DFT results

## Fr$_2$InGaCl$_6$ [No. 225]
r²SCAN+rVV10 results
max. NQR freq. (Cl): 12.6 MHz

## Sr$_2$In$_2$Ga [No. 12]
r2SCAN results
Bader partial charge averaged over Sr sites: 1.32 e
Bader partial charge averaged over In sites: -0.92 e
Bader partial charge averaged over Ga sites: -0.80 e